Computed values

[r²SCAN] B2 YbIr: magnetisation μ0M = 0.20 T, spin polarization P at the Fermi energy = -78 %
[r²SCAN] rhombohedral EuZr₄(PO₄)₆ (#148): magnetisation μ0M = 0.16 T
[r2SCAN+rVV10] NaAuNpSe3 (Cmcm): magnetisation μ0M = 0.24 T
[r²SCAN] ZrPdAs (P-62m): magnetisation μ0M = 0.062 T, spin polarization P at the Fermi energy = -1 %
[r²SCAN] cubic manganese palladium boride (Mn₂Pd₆B) (#225): magnetisation μ0M = 0.85 T, spin polarization P at the Fermi energy = 49 %
[r2SCAN+U] rhombohedral Cu₂Ti₃Nb(PO₄)₆ (#146): magnetisation μ0M = 0.026 T
[r²SCAN] hexagonal intermetallic ZrCu₃Al₂ (#191): magnetisation μ0M = 0.069 T, spin polarization P at the Fermi energy = 0.0 %
[r2SCAN+U] trigonal lithium silver plutonium chloride (LiAgPuCl₆) (#163): magnetisation μ0M = 0.21 T
[r²SCAN] orthorhombic intermetallic LaCoRu (#74): magnetisation μ0M = 0.42 T, spin polarization P at the Fermi energy = -44 %
[r2SCAN+U] tetragonal rubidium lead cobalt oxide (Rb₂PbCoO₄) (#82): magnetisation μ0M = 0.24 T
[r²SCAN] cubic lithium silver calcium fluoride (Li₄Ag₃CaF₁₂) (#204): magnetisation μ0M = 0.16 T
[r2SCAN+rVV10] rhombohedral rubidium scandium protactinium telluride (Rb₃Sc₃PaTe₈) (#166): magnetisation μ0M = 0.021 T